First-principles data

Compound, Symmetry, Case, Functional, Result
y-YDS, -, "(010) facet, outermost layer a half-occupied layer of Y, subsurface 2 O", DFT (r2SCAN), energy of occupied surface states above the valence band maximum 0.30 eV; lowest empty surface level below the bottom of the conduction band 0.83 eV; mean in-plane tensile surface stress -0.8 N/m
Rh2Ta, No. 62, "neutral Rh vacancy (VRh), site 4c at 0.06 0.25 0.78, Rh-rich", DFT (r2SCAN), unrelaxed defect formation energy 2.46 eV; variation of the total magnetic moment 0.0 μ_B